DFT results

Within LAK on r2SCAN geometries, an O atom (bonded to 1 In, 1 Ga and 1 Zn; 2.92 Å from the defect) at an O vacancy holding one H (charge +1; as H on metal; the missing O was bonded to 3 In and 1 Zn; nearest metals Zn at 1.8 Å, In at 2.2 Å, In at 2.4 Å, In at 2.6 Å and In at 3.2 Å) in amorphous In-Ga-Zn oxide (In:Ga:Zn = 2:1:2) (remark: such values missed their lab check; a learned potential made the glass) is found to have a quadrupole coupling C_Q of ¹⁷O of -3.27 MHz.

Within HSE06 ΔSCF, a Si atom (bonded to 4 O at 1.60 to 1.68 Å; 2.6 Å into the amorphous SiO2 from the SiO2/Hf0.5Zr0.5O2 interface nearest the channel's lower face) in a stack of Hf0.5Zr0.5O2/SiO2/(001) Si heterostructure (remark: atoms' shifts narrowly missed their lab check; one small model of the interface; the frozen core made Si's shifts 12% too large in test molecules; includes this model's interface dipole) is found to have a core-level Si 2p binding-energy shift (relative to the mean line inside the Si) of 4.64 eV.

A C atom (bonded to 3 H and N; C-N 1.48 Å) of intact adsorbed SiMe3(NMe2) on bare, unpassivated (-111) surface of the monoclinic polymorph of HfO2 (adsorbed at an areal density of 0.76/nm²) was studied in r2SCAN+rVV10, where its shortest bond length C-H equals 1.09 Å, its longest bond length C-H equals 1.10 Å and its height above the adsorbate-free surface's top heavy atom equals 1.9 Å.

Within ωB97M(2)//PBE0-D3(BJ), the gas-phase reaction TeH(hmds) → TeH + hmds (hmds: bis(trimethylsilyl)amido) (remark: not checked against measurements; spin-orbit coupling is treated only roughly) is found to have a bond dissociation enthalpy at 298 K of 237.6 kJ/mol.

The reaction Ru(tmm)(CO)3 → C7H5O3Ru* + H* (by C-H scission; Ru(tmm)(CO)3 = tricarbonyl(trimethylenemethane)ruthenium) at a full inhibitor layer of butanethiol (bound by BuSH → C4H9* + S* + ½ H2; 2.7 per nm²) on bare W(110) (1.48 nm² cell) was studied in optB88-vdW//r2SCAN+rVV10 (remark: not checked against measurements; the inhibitors move aside, over an unknown barrier), where its reaction energy (from the separated reactants to the adsorbed products) equals -0.36 eV.

the gas-phase dissociative electron attachment e⁻ + WF3Cl → WF2Cl⁻ + F was studied in ωB97M-V//ωB97X-D3(BJ) (remark: not checked against measurements; a ground state's spin is unsure), where its thermochemical threshold energy at 0 K equals 3.83 eV.

hydrogen interstitial defect in a-Ga-Zn-O, Ga/Zn = 1/1 (162-atom supercell, sample 4) was studied in HSE06 (relaxed in HSE06) + transition-state theory with r2SCAN prefactors (remark: a learned potential made the glass; the activation energy is too high, to judge by measurements), where its log10 of the defect's diffusivity in cm²/s (at 100 °C, Fermi level at the conduction band minimum, with trapping at charge -1) equals -17.7, its log10 of the defect's diffusivity in cm²/s (at 200 °C, Fermi level at the conduction band minimum, with trapping at charge -1) equals -14.3, its log10 of the defect's diffusivity in cm²/s (at 300 °C, Fermi level at the conduction band minimum, with trapping at charge -1) equals -12.0 and its log10 of the defect's diffusivity in cm²/s (at 400 °C, Fermi level at the conduction band minimum, with trapping at charge -1) equals -10.5.

Within PBEsol ΔSCF on r2SCAN+rVV10 geometries, a surface Al atom (bonded to 3 O, and to N of the adsorbate; 0.3 Å above the adsorbate-free surface's top heavy atom; one of 3 alike) beside intact adsorbed Zr(NMe2)4 on bare α-Al2O3(0001) (coverage 0.73 per nm²) (remark: its lab check passed, but had no case like this) is found to have a core-level Al 2p3/2 binding-energy shift (relative to the substrate's own line) of -0.54 eV.

the gas-phase reaction SiH3(CH2tBu) → SiH3 + CH2tBu was studied in a collision-limit estimate on PBE0-D3(BJ) (remark: not checked against measurements), where its log10 of an upper bound on the high-pressure rate constant in s⁻¹ (200 °C) equals -18.3, its log10 of an upper bound on the high-pressure rate constant in s⁻¹ (300 °C) equals -11.7 and its log10 of an upper bound on the high-pressure rate constant in s⁻¹ (400 °C) equals -7.1.

Within r2SCAN, ZnO (P63mc) with Hf on 6.25% of the Zn sites (2.6×10²¹ cm⁻³) (periodic array of neutral dopants, at the undoped r2SCAN lattice, no spin-orbit coupling) (remark: the same calculation in HSE06 missed its lab check) is found to have an optical effective mass along c (undoped host with as many electrons in rigid bands) of 0.676 m_e and an optical effective mass perpendicular to c (undoped host with as many electrons in rigid bands) of 0.722 m_e.

Within PBEsol, wurtzite InN (remark: the host's gap nearly or wholly closes in this functional) is found to have an on-site force constant of In (softest direction) of 13.5 eV/Å², an on-site force constant of In (intermediate direction) of 14.2 eV/Å² and an on-site force constant of In (stiffest direction) of 14.2 eV/Å².

The reaction SiH3CH3(g) → SiH2CH3* + H* (dissociative adsorption; SiH2CH3 goes to the Si atom and H to the Ge atom) at the two atoms of one dimer (bare Si and bare Ge) on clean Si0.5Ge0.5(001)-(2×1) with ain-plane = a_Si (ε = −2.0%) (2.36 nm² simulation cell) was studied in rev-vdW-DF2//r2SCAN+rVV10 (remark: not checked against measurements; one random arrangement of the alloy), where its adsorption energy before reaction (negative if bound) equals -0.42 eV and its reaction energy (from the separated reactants to the product) equals -1.64 eV.

The reaction Mg(C5H5)2(g) → MgC5H5* + C5H5* (dissociative adsorption; MgC5H5 goes to the Ga atom and C5H5 to the As atom) at two top atoms that surface each other across a trough (bare Ga and bare As) on clean GaAs(110) (1.35 nm² cell) was studied in RPBE//r2SCAN+rVV10 (remark: not checked against measurements), where its adsorption energy before reaction (negative if bound) equals 0.43 eV and its reaction energy (from the separated reactants to the product) equals 1.99 eV.

Within PBEsol, the band of the symmetric N-H stretch of weakly hydrogen-bonded NH2 bonded to Al and Hf (one mode per cell) at the reacting site after the step N-H* + Hf(NMe2)4 → N-Hf(NMe2)3* + HNMe2 on saturated AlN(10-10) with one Al–NH2 bond per topmost Al and one N–H bond per topmost N (slab model with a cell area of 0.9 nm²) (remark: not checked against measurements; the product may have lower forms; rough, from few k-points) is found to have an infrared intensity (per cell, summed over both in-plane directions) of 190 km/mol.

Within optB88-vdW//rev-vdW-DF2, loss of one Cl atom from adsorbed SiBrCl to the surface, forming SiBr* and Cl*, on Si-terminated Mo3Si(110) (remark: not checked against measurements) is found to have a reaction energy (each species adsorbed separately) of 0.10 eV.

A Ga atom (bonded to 4 O; 2.56 Å from the defect) at an O vacancy (charge +2; the missing O was bonded to 1 In and 2 Ga; nearest metals Ga at 2.3 Å, In at 2.5 Å, Ga at 2.6 Å, In at 3.1 Å and In at 3.6 Å) in amorphous mixed oxide of indium, gallium and zinc in the atomic proportions 2:1:1 was studied in HSE06 on r2SCAN geometries (remark: such values missed their lab check; a learned potential made the glass), where its quadrupole coupling C_Q of ⁷¹Ga equals 23.5 MHz.

interstitial H near the SiO2/4H-SiC interfaces on both polar faces (0.3 Å into the amorphous SiO2 from interface 2, the C face, (000-1), of 4H-SiC against SiO2, bonded to 1 C + 1 Si at charge +1, bonded to 1 Si at charge -1) was studied in HSE06 (remark: one site in one model; this method missed its lab check), where its isotropic Si-29 hyperfine coupling of the atom with the most spin (charge state 0) equals -1183.3 MHz.

tetragonal (P42/nmc) Hf0.5Zr0.5O2 with La on 12.5% of the cation sites and compensating vacancies on 3.12% of the O sites (clamped to the polar phase's (111) plane at -2% biaxial strain, in its own lowest orientation, one quasi-random Hf14Zr14La4O62 cell) was studied in r2SCAN (remark: not checked against measurements; the tetragonal cell is distorted, and is tetragonal only on average), where its mean optical permittivity equals 4.81.

Within transition-state theory on optB88-vdW//r2SCAN+rVV10, the reaction RuO4 → RuO3* + O* at a full inhibitor layer of (dimethylamino)dimethyl(octyl)silane (bound by SiMe2(nOct)(NMe2) → SiC12H28N* + ½ H2; 1.3 per nm²), less one molecule per cell, on clean Cu(111) surface (10 Pa gas pressure, 1.48 nm² cell) (remark: not checked against measurements; the product can fall back, so it assumes a further step that takes 1 s; with estimated vibrations) is found to have a log10 of the net rate per site in s⁻¹, ignoring competing reactions (150 °C) of -4.9, a log10 of the net rate per site in s⁻¹, ignoring competing reactions (250 °C) of -3.8 and a log10 of the net rate per site in s⁻¹, ignoring competing reactions (350 °C) of -3.1.

magnesium-doped ZrO2 in the polar Pca2_1 phase, Mg on 3.12% of cation sites with compensating V_O on 1.56% of O sites (0% biaxial strain relative to the polar phase's (001) plane, lowest-energy orientation for this phase, one Zr31MgO63 SQS cell) was studied in PBEsol (remark: not checked against measurements), where its energy relative to the polar Pca21 film equals 0.0 meV per formula unit.

the Al adatom on the Al-terminated (100) surface of CsCl-type RuAl (most stable bulk-truncated termination) was studied in PBEsol + transition-state theory with r2SCAN vibrations (remark: the same calculation in r2SCAN missed its lab check on pure metals' adatoms; uses lower magnetic states in which it wasn't relaxed), where its log10 of the defect's own diffusion coefficient in cm²/s at 300 °C equals -6.7, its log10 of the surface mass-transport diffusivity δD in cm³/s at 100 °C (stoichiometric crystal) equals -42.0, its log10 of the surface mass-transport diffusivity δD in cm³/s at 300 °C (stoichiometric crystal) equals -30.4 and its log10 of the surface mass-transport diffusivity δD in cm³/s at 400 °C (stoichiometric crystal) equals -27.2.

Within rev-vdW-DF2, Cl in place of one Si atom in the top plane of the Si-terminated CoSi2(111) surface is found to have a height of Cl above the clean surface's top atoms of 0.65 Å, a displacement of Cl from the lattice site of 0.65 Å, a distance from Cl to the nearest Co of 2.48 Å, a Bader charge of Cl of -0.49 e and a largest displacement of a host atom of 0.09 Å.

The Cu(i)-N(O) complex in quartz (SiO2) [P3_221] (charge +1, spin 1/2, about C1 symmetry, nucleus: O with 2 Si at 1.67 to 1.68 Å and 1 Cu at 1.93 Å, 1.93 Å from the atom with the most spin) was studied in DD-PBE0 on HSE06 geometries, where its isotropic ¹⁷O hyperfine coupling a equals -15.2 MHz, its axial ¹⁷O hyperfine coupling b (A∥ = a + 2b) equals -3.86 MHz, its quadrupole coupling eQVzz/h of ¹⁷O equals 5.05 MHz and its net spin on the atom (in its Voronoi cell) equals 0.015 electrons.

perovskite SrSnO3 ((111) film at -2% biaxial strain, space group P21/c, pseudocubic axes a ≤ b ≤ c) was studied in PBEsol on r2SCAN+rVV10 geometries (remark: this method missed its lab check), where its optical permittivity along a equals 4.34, its optical permittivity along b equals 4.36 and its optical permittivity along c equals 4.36.

magnesium-doped HfO2 in the polar Pca2_1 phase, Mg on 3.12% of cation sites with compensating V_O on 1.56% of O sites (ε = 0% (biaxial), (111) film, Hf31MgO63 SQS supercell, uniform P reversal, spacer and polar layers trading places) was studied in r2SCAN+rVV10, where its mean travel of the anions relative to the cations equals 0.550 Å and its effective charge of an anion over its travel equals -1.95 e.

Within r2SCAN+rVV10 on rev-vdW-DF2 geometries, Pd adatom on a free-standing 1H-NbS2 monolayer containing a single top-layer S vacancy (remark: this method missed its lab check; noisy, as this method makes the sheet falsely magnetic) is found to have a binding energy (at its deepest site, against the free atom, positive if bound) of 4.03 eV, an energy relative to the free atom (at the transition state for passing through) of -1.91 eV, an energy relative to an adatom on the pristine sheet (at its deepest site) of -0.73 eV and an energy relative to an adatom on the pristine sheet (at the transition state for passing through) of 1.39 eV.

O diffusion along the (10-11)[1-210] symmetric tilt grain boundary in hcp Ru was studied in r2SCAN (remark: this method missed its lab check), where its migration barrier of the interstitial O (along [1-210]) equals 0.95 eV and its migration barrier of the interstitial O (along [10-1-2]) equals 1.88 eV.

An O atom (bonded to 1 Si at 1.62 Å and 1 Hf at 1.97 Å with an angle of 129°; 1.0 Å into the amorphous HfO2 from the SiO2/HfO2 interface nearest the channel's lower face) in a stack of HfO2/SiO2:N/Si(001) was studied in PBEsol ΔSCF on HSE06 geometries (remark: atoms' shifts narrowly missed their lab check; one small model of the interface; a final state kept from drawing electrons into an empty level; includes this model's interface dipole), where its core-level O 1s binding-energy shift (relative to the mean line inside the amorphous SiO2 on the channel's upper face) equals -0.75 eV, its initial-state part of the O 1s shift (relative to the mean line inside the amorphous SiO2 on the channel's upper face) equals -0.26 eV and its final-state (screening) part of the O 1s shift (relative to the mean line inside the amorphous SiO2 on the channel's upper face) equals -0.49 eV.

Within LAK on r2SCAN geometries, a Zn atom (bonded to 4 O; 3.51 Å from the defect) at interstitial H (charge -1; as H on metal; nearest metals Ga at 1.6 Å, Zn at 2.4 Å, Ga at 3.3 Å, Zn at 3.4 Å and Zn at 3.5 Å) in low-density non-crystalline InGaZnO4 (mass density 4.75 g/cm³) (remark: such values missed their lab check; a learned potential made the glass; usually not the lowest form at this charge) is found to have a quadrupole coupling C_Q of ⁶⁷Zn of -19.2 MHz.

Within ωB97M-V without VV10//ωB97X-D3(BJ), gaseous TiO(OH)2 (name: dihydroxooxotitanium) (remark: not checked against measurements) is found to have a mean static electronic polarizability of 6.48 Å³.

inward diffusion of F at the Al/Rh-terminated RhAl(110) surface (1.3 F atoms/nm², from its most stable site on the surface to that 2.15 to 4.3 Å deep) was studied in BEEF-vdW on rescaled rev-vdW-DF2 geometries (remark: not checked against measurements; has an imaginary mode, so a lower structure may lie near), where its overall barrier (without zero-point energy) equals 4.98 eV.

Within r2SCAN ΔSCF on r2SCAN+rVV10 geometries, a C atom (in C3H7Cl2Si; bonded to 2 H, C and Si) of reacted Si(nPr)Cl3 (split into C3H7Cl2Si (on Ti) and Cl (on Ti)) on bare TiN (100) substrate (adsorbed at an areal density of 0.86/nm²) (remark: not checked against measurements; other products may be lower) is found to have an initial-state part of the C 1s shift (relative to C bonded to 2 H, C and Si in gaseous Si(nPr)Cl3, after adding the adsorbate-free surface's work function) of -1.65 eV.